Calculated properties

glassy In2O3, O atom (bonded to 3 In; 3.19 Å from the defect) at an O vacancy holding two H (charge 0; as two H on metals; the missing O was bonded to 4 In; nearest metals In at 2.1 Å, In at 2.4 Å, In at 2.7 Å, In at 2.8 Å and In at 3.5 Å) by DFT-r2SCAN (remark: such values missed their lab check; a learned potential made the glass; includes a lasting rearrangement of the glass) → quadrupole coupling C_Q of ¹⁷O 4.82 MHz, field-gradient asymmetry η 0.04
non-crystalline silicon oxycarbide containing 9 atom % C but no H (simulation cell Si42C10O64), reaction Si-C + H2O → Si-OH + H-C of one molecule with one Si-C bond, at a representative 1.89 Å Si–C bond, with the attacked Si coordinated by 2 O and 2 C, and the leaving C by 4 Si at 84°, 103° and 112° to that bond by PBE0-D3(BJ) on r2SCAN+rVV10 geometries (remark: not checked against measurements; the glass is a bond-switching model) → energy of the molecule beside the bond before it reacts (relative to the free gas and the empty glass) 0.13 eV